Simulation summary

Pt2AgGa (P4/mmm) was studied in PBEsol, where its directionally averaged resistivity–mean free path product equals 11.93 10⁻¹⁶ Ω m², its ρλ figure of merit for basal-plane transport equals 14.09 10⁻¹⁶ Ω m², its ρλ along the c-axis equals 9.136 10⁻¹⁶ Ω m², its ν_H equals 0.361, its longitudinal acoustic velocity (polycrystalline average) equals 4.145 km s⁻¹ and its speed of sound (shear waves, polycrystal) equals 1.931 km s⁻¹. Within PBEsol, Ru2GaAl (P4/mmm) is found to have a directionally averaged resistivity–mean free path product of 5.921 10⁻¹⁶ Ω m², a ρλ figure of merit for basal-plane transport of 5.880 10⁻¹⁶ Ω m², a ρλ along the c-axis of 6.004 10⁻¹⁶ Ω m², a ν_H of 0.287, a longitudinal acoustic velocity (polycrystalline average) of 6.321 km s⁻¹ and a speed of sound (shear waves, polycrystal) of 3.454 km s⁻¹. ZnAl3 (P-6m2) was studied in PBEsol, where its directionally averaged resistivity–mean free path product equals 5.825 10⁻¹⁶ Ω m², its ρλ figure of merit for basal-plane transport equals 5.820 10⁻¹⁶ Ω m², its ρλ along the c-axis equals 5.835 10⁻¹⁶ Ω m², its ν_H equals 0.382, its longitudinal acoustic velocity (polycrystalline average) equals 5.272 km s⁻¹ and its speed of sound (shear waves, polycrystal) equals 2.302 km s⁻¹. Ti2WNi (P4/mmm) was studied in PBEsol, where its directionally averaged resistivity–mean free path product equals 8.843 10⁻¹⁶ Ω m², its ρλ figure of merit for basal-plane transport equals 7.549 10⁻¹⁶ Ω m², its ρλ along the c-axis equals 13.46 10⁻¹⁶ Ω m², its ν_H equals 0.352, its longitudinal acoustic velocity (polycrystalline average) equals 5.213 km s⁻¹ and its speed of sound (shear waves, polycrystal) equals 2.491 km s⁻¹. Within PBEsol, CaScTeSe (R3m) is found to have a directionally averaged resistivity–mean free path product of 19.13 10⁻¹⁶ Ω m², a ρλ figure of merit for basal-plane transport of 16.00 10⁻¹⁶ Ω m², a ρλ along the c-axis of 31.42 10⁻¹⁶ Ω m², a ν_H of 0.243, a longitudinal acoustic velocity (polycrystalline average) of 4.742 km s⁻¹ and a speed of sound (shear waves, polycrystal) of 2.763 km s⁻¹. MoIrNiZn (I-4m2) (in the unit cell of TaIrNiZn) was studied in r2SCAN, where its directionally averaged resistivity–mean free path product equals 23.32 10⁻¹⁶ Ω m² and its ρλ figure of merit for basal-plane transport equals 19.97 10⁻¹⁶ Ω m². LaNiZnAl (R3m) was studied in PBEsol, where its directionally averaged resistivity–mean free path product equals 14.45 10⁻¹⁶ Ω m², its ρλ figure of merit for basal-plane transport equals 13.17 10⁻¹⁶ Ω m², its ρλ along the c-axis equals 17.92 10⁻¹⁶ Ω m², its ν_H equals 0.328, its longitudinal acoustic velocity (polycrystalline average) equals 4.375 km s⁻¹ and its speed of sound (shear waves, polycrystal) equals 2.215 km s⁻¹. Within PBEsol, ScHfP2 (P4/mmm) is found to have a directionally averaged resistivity–mean free path product of 13.03 10⁻¹⁶ Ω m², a ρλ figure of merit for basal-plane transport of 13.26 10⁻¹⁶ Ω m², a ρλ along the c-axis of 12.57 10⁻¹⁶ Ω m², a ν_H of 0.244, a longitudinal acoustic velocity (polycrystalline average) of 5.947 km s⁻¹ and a speed of sound (shear waves, polycrystal) of 3.462 km s⁻¹. HfPtPdZn (I-4m2) was studied in PBEsol, where its directionally averaged resistivity–mean free path product equals 46.73 10⁻¹⁶ Ω m², its ρλ figure of merit for basal-plane transport equals 34.04 10⁻¹⁶ Ω m², its ρλ along the c-axis equals 183.9 10⁻¹⁶ Ω m² and its ν_H equals 0.369. Within PBEsol, Ba2CuSi (R3m) is found to have a directionally averaged resistivity–mean free path product of 23.52 10⁻¹⁶ Ω m², a ρλ figure of merit for basal-plane transport of 21.75 10⁻¹⁶ Ω m², a ρλ along the c-axis of 28.09 10⁻¹⁶ Ω m² and a ν_H of 0.310. Zr2In (I4/mmm) was studied in PBEsol, where its directionally averaged resistivity–mean free path product equals 10.26 10⁻¹⁶ Ω m², its ρλ figure of merit for basal-plane transport equals 8.917 10⁻¹⁶ Ω m², its ρλ along the c-axis equals 14.70 10⁻¹⁶ Ω m², its ν_H equals 0.338, its longitudinal acoustic velocity (polycrystalline average) equals 4.444 km s⁻¹ and its speed of sound (shear waves, polycrystal) equals 2.199 km s⁻¹. Within PBEsol, BaSr2Mg (P4mm) is found to have a directionally averaged resistivity–mean free path product of 28.72 10⁻¹⁶ Ω m², a ρλ figure of merit for basal-plane transport of 27.31 10⁻¹⁶ Ω m², a ρλ along the c-axis of 32.01 10⁻¹⁶ Ω m², a ν_H of 0.247, a longitudinal acoustic velocity (polycrystalline average) of 2.894 km s⁻¹ and a speed of sound (shear waves, polycrystal) of 1.677 km s⁻¹. ScPtPdZn (I-4m2) was studied in PBEsol, where its directionally averaged resistivity–mean free path product equals 13.47 10⁻¹⁶ Ω m², its ρλ figure of merit for basal-plane transport equals 31.12 10⁻¹⁶ Ω m², its ρλ along the c-axis equals 6.311 10⁻¹⁶ Ω m², its ν_H equals 0.339, its longitudinal acoustic velocity (polycrystalline average) equals 4.613 km s⁻¹ and its speed of sound (shear waves, polycrystal) equals 2.279 km s⁻¹. Within PBEsol, CaYPt2 (P4/mmm) is found to have a directionally averaged resistivity–mean free path product of 11.53 10⁻¹⁶ Ω m², a ρλ figure of merit for basal-plane transport of 11.82 10⁻¹⁶ Ω m², a ρλ along the c-axis of 10.98 10⁻¹⁶ Ω m², a ν_H of 0.314, a longitudinal acoustic velocity (polycrystalline average) of 3.662 km s⁻¹ and a speed of sound (shear waves, polycrystal) of 1.907 km s⁻¹. CaCu2In (P4/mmm) was studied in PBEsol, where its directionally averaged resistivity–mean free path product equals 9.208 10⁻¹⁶ Ω m², its ρλ figure of merit for basal-plane transport equals 12.23 10⁻¹⁶ Ω m², its ρλ along the c-axis equals 6.163 10⁻¹⁶ Ω m², its ν_H equals 0.315, its longitudinal acoustic velocity (polycrystalline average) equals 4.005 km s⁻¹ and its speed of sound (shear waves, polycrystal) equals 2.081 km s⁻¹. ZrTi2Cu (P4/mmm) was studied in PBEsol, where its directionally averaged resistivity–mean free path product equals 15.32 10⁻¹⁶ Ω m², its ρλ figure of merit for basal-plane transport equals 12.74 10⁻¹⁶ Ω m², its ρλ along the c-axis equals 25.75 10⁻¹⁶ Ω m², its ν_H equals 0.331, its longitudinal acoustic velocity (polycrystalline average) equals 5.397 km s⁻¹ and its speed of sound (shear waves, polycrystal) equals 2.715 km s⁻¹. Within PBEsol, SrLaYAg (P4mm) is found to have a directionally averaged resistivity–mean free path product of 20.63 10⁻¹⁶ Ω m², a ρλ figure of merit for basal-plane transport of 19.61 10⁻¹⁶ Ω m², a ρλ along the c-axis of 23.02 10⁻¹⁶ Ω m², a ν_H of 0.273, a longitudinal acoustic velocity (polycrystalline average) of 3.103 km s⁻¹ and a speed of sound (shear waves, polycrystal) of 1.733 km s⁻¹. Within PBEsol, ZrCuAl2 (P4/mmm) is found to have a directionally averaged resistivity–mean free path product of 14.20 10⁻¹⁶ Ω m², a ρλ figure of merit for basal-plane transport of 16.92 10⁻¹⁶ Ω m², a ρλ along the c-axis of 10.73 10⁻¹⁶ Ω m², a ν_H of 0.235, a longitudinal acoustic velocity (polycrystalline average) of 6.404 km s⁻¹ and a speed of sound (shear waves, polycrystal) of 3.770 km s⁻¹. Within PBEsol, AgLa2Y (P4mm) is found to have a directionally averaged resistivity–mean free path product of 11.21 10⁻¹⁶ Ω m², a ρλ figure of merit for basal-plane transport of 10.20 10⁻¹⁶ Ω m², a ρλ along the c-axis of 13.98 10⁻¹⁶ Ω m², a ν_H of 0.269, a longitudinal acoustic velocity (polycrystalline average) of 3.017 km s⁻¹ and a speed of sound (shear waves, polycrystal) of 1.696 km s⁻¹. Within SG4, LaHfRh2 (P4/mmm) is found to have a directionally averaged resistivity–mean free path product of 10.38 10⁻¹⁶ Ω m², a ρλ figure of merit for basal-plane transport of 10.45 10⁻¹⁶ Ω m², a ρλ along the c-axis of 10.23 10⁻¹⁶ Ω m², a ν_H of 0.381, a longitudinal acoustic velocity (polycrystalline average) of 3.970 km s⁻¹ and a speed of sound (shear waves, polycrystal) of 1.741 km s⁻¹. Within PBEsol, BaSrCu2 (P4/mmm) is found to have a directionally averaged resistivity–mean free path product of 12.97 10⁻¹⁶ Ω m², a ρλ figure of merit for basal-plane transport of 12.33 10⁻¹⁶ Ω m², a ρλ along the c-axis of 14.46 10⁻¹⁶ Ω m², a ν_H of 0.275, a longitudinal acoustic velocity (polycrystalline average) of 3.108 km s⁻¹ and a speed of sound (shear waves, polycrystal) of 1.731 km s⁻¹. Mg2NbIn (P4/mmm) was studied in PBEsol, where its directionally averaged resistivity–mean free path product equals 20.00 10⁻¹⁶ Ω m², its ρλ figure of merit for basal-plane transport equals 20.14 10⁻¹⁶ Ω m², its ρλ along the c-axis equals 19.71 10⁻¹⁶ Ω m², its ν_H equals 0.223, its longitudinal acoustic velocity (polycrystalline average) equals 5.398 km s⁻¹ and its speed of sound (shear waves, polycrystal) equals 3.223 km s⁻¹. Ni3Sb (I4/mmm) was studied in PBEsol, where its directionally averaged resistivity–mean free path product equals 8.114 10⁻¹⁶ Ω m², its ρλ figure of merit for basal-plane transport equals 9.158 10⁻¹⁶ Ω m², its ρλ along the c-axis equals 6.608 10⁻¹⁶ Ω m², its ν_H equals 0.360, its longitudinal acoustic velocity (polycrystalline average) equals 5.240 km s⁻¹ and its speed of sound (shear waves, polycrystal) equals 2.449 km s⁻¹. Within PBEsol, V2IrC (R-3m) is found to have a directionally averaged resistivity–mean free path product of 7.708 10⁻¹⁶ Ω m², a ρλ figure of merit for basal-plane transport of 6.007 10⁻¹⁶ Ω m², a ρλ along the c-axis of 17.78 10⁻¹⁶ Ω m², a ν_H of 0.286, a longitudinal acoustic velocity (polycrystalline average) of 6.590 km s⁻¹ and a speed of sound (shear waves, polycrystal) of 3.605 km s⁻¹. Within r2SCAN, Mg2Ti3Ag (P4/mmm) (remark: doubtful) is found to have a directionally averaged resistivity–mean free path product of 20.77 10⁻¹⁶ Ω m², a ρλ figure of merit for basal-plane transport of 15.55 10⁻¹⁶ Ω m² and a ρλ along the c-axis of 63.20 10⁻¹⁶ Ω m². Within PBEsol, WTaMoRu (P4mm) is found to have a directionally averaged resistivity–mean free path product of 12.28 10⁻¹⁶ Ω m², a ρλ figure of merit for basal-plane transport of 11.64 10⁻¹⁶ Ω m², a ρλ along the c-axis of 13.80 10⁻¹⁶ Ω m², a ν_H of 0.315, a longitudinal acoustic velocity (polycrystalline average) of 5.426 km s⁻¹ and a speed of sound (shear waves, polycrystal) of 2.821 km s⁻¹. Within PBEsol, CaAg2Ge (R-3m) is found to have a directionally averaged resistivity–mean free path product of 19.79 10⁻¹⁶ Ω m², a ρλ figure of merit for basal-plane transport of 16.66 10⁻¹⁶ Ω m², a ρλ along the c-axis of 31.74 10⁻¹⁶ Ω m², a ν_H of 0.302, a longitudinal acoustic velocity (polycrystalline average) of 3.255 km s⁻¹ and a speed of sound (shear waves, polycrystal) of 1.732 km s⁻¹. HfZrIn (I4mm) was studied in PBEsol, where its directionally averaged resistivity–mean free path product equals 9.834 10⁻¹⁶ Ω m², its ρλ figure of merit for basal-plane transport equals 8.222 10⁻¹⁶ Ω m², its ρλ along the c-axis equals 16.18 10⁻¹⁶ Ω m², its ν_H equals 0.315, its longitudinal acoustic velocity (polycrystalline average) equals 4.027 km s⁻¹ and its speed of sound (shear waves, polycrystal) equals 2.093 km s⁻¹. LaPd2Al (R-3m) was studied in PBEsol, where its directionally averaged resistivity–mean free path product equals 12.48 10⁻¹⁶ Ω m², its ρλ figure of merit for basal-plane transport equals 10.20 10⁻¹⁶ Ω m², its ρλ along the c-axis equals 22.63 10⁻¹⁶ Ω m², its ν_H equals 0.342, its longitudinal acoustic velocity (polycrystalline average) equals 4.197 km s⁻¹ and its speed of sound (shear waves, polycrystal) equals 2.055 km s⁻¹. Mo2RuNi (P4/mmm) was studied in PBEsol, where its directionally averaged resistivity–mean free path product equals 7.209 10⁻¹⁶ Ω m², its ρλ figure of merit for basal-plane transport equals 7.376 10⁻¹⁶ Ω m², its ρλ along the c-axis equals 6.897 10⁻¹⁶ Ω m², its ν_H equals 0.303, its longitudinal acoustic velocity (polycrystalline average) equals 6.518 km s⁻¹ and its speed of sound (shear waves, polycrystal) equals 3.468 km s⁻¹. Within PBEsol, SrAuSi (P-6m2) is found to have a directionally averaged resistivity–mean free path product of 14.77 10⁻¹⁶ Ω m², a ρλ figure of merit for basal-plane transport of 11.77 10⁻¹⁶ Ω m², a ρλ along the c-axis of 30.12 10⁻¹⁶ Ω m², a ν_H of 0.302, a longitudinal acoustic velocity (polycrystalline average) of 3.885 km s⁻¹ and a speed of sound (shear waves, polycrystal) of 2.069 km s⁻¹. Within r2SCAN, WPt2Ni (I-4m2) (on the lattice of TaPt2Ni) is found to have a directionally averaged resistivity–mean free path product of 10.44 10⁻¹⁶ Ω m², a ρλ figure of merit for basal-plane transport of 8.165 10⁻¹⁶ Ω m² and a ρλ along the c-axis of 23.64 10⁻¹⁶ Ω m².